germanium, substitutional silicon impurity next to a hydrogen interstitial, at the measured lattice, charge 0, spin 1/2, about C3v symmetry, nucleus: Ge with 4 Ge at 2.44 to 2.45 Å, 8.41 Å from the atom with the most spin, mean of 3 alike; DD-PBE0 on HSE06 geometries (remark: this charge is never the stable one; probably depends on the cell's size; the isotropic part lacks core polarization); isotropic ⁷³Ge hyperfine constant -14.6 MHz; ⁷³Ge dipolar hyperfine constant T (A∥ = a_iso + 2T) -0.17 MHz
rutile germania [P42/mnm], iron atom occupying a germanium lattice site, charge -1, spin 5/2, about D2h symmetry, nucleus: Ge with 6 O at 1.85 to 1.93 Å, 3.42 Å from the atom with the most spin, mean of 4 alike; PBEsol on HSE06 geometries (remark: the isotropic part lacks core polarization); isotropic ⁷³Ge hyperfine constant -1.34 MHz; ⁷³Ge dipolar hyperfine constant T (A∥ = a_iso + 2T) -0.10 MHz